{"compound": "monoclinic HfO2", "space_group": "P2_1/c", "system": "S-vacancy pair (S_O–V_O), charge +1, spin 1/2, on the O site with 3 Hf at a mean 2.08 Å and the O site with 3 Hf at a mean 2.08 Å, about C1 symmetry, nucleus: Hf with 7 O at 2.04 to 2.24 Å, 3.47 Å from the atom with the most spin", "method": "HSE06", "remark": "hardly checked against measurements for such a metal; the orbital term is left out, and may be large; the isotropic part lacks core polarization", "Hf-177 isotropic HFCC [MHz]": 12.8, "dipolar ¹⁷⁷Hf hyperfine coupling constant T (A∥ = a_iso + 2T) [MHz]": 0.45}